Simulation summary

- MnLi2KO3 [No. 63]: r2SCAN net moment 0.00 μB per atom
- Mn3CrO8 [No. 12], under uniaxial strain of +0.8% in the [001] direction: optB88-vdW net moment 0.09 μB per atom
- TiY3O6 [No. 189], (0001)-plane biaxial strain: +2%, cell clamped out of plane: r²SCAN+rVV10 net moment 0.08 μB per atom
- AlMnVC [No. 156], 17% unlike-species pairs, P3m1 ordering: PBE net moment 0.42 μB per atom
- GaTiO3 [No. 161], cell parameters taken from TiInO3: PBEsol net moment 0.17 μB per atom
- CoPt2Ni [Cmmm], +2% biaxial strain in the (010) plane, other dimensions held: PBE net moment 0.89 μB per atom
- SnRuSr2O6 [No. 87], under uniaxial strain of +1.2% in the [100] direction: vdW-DF-C09 (remark: not the ground state) net moment 0.20 μB per atom
- SnFeNa [No. 194]: RPBE (remark: not the ground state) net moment 0.90 μB per atom
- B2 FeCo [Pm-3m]: BLYP net moment 2.23 μB per atom [lab value: saturation moment per atom 2.35 μB (CuZn type, 0 K, ordered state)]
- PtCo2Fe [No. 187]: LAK net moment 1.71 μB per atom
- manganese phosphorus trisulfide, sheet: HSE06 (remark: not the ground state) net moment 1.00 μB per atom
- V2CdAg2O7 [No. 113]: r2SCAN net moment 0.00 μB per atom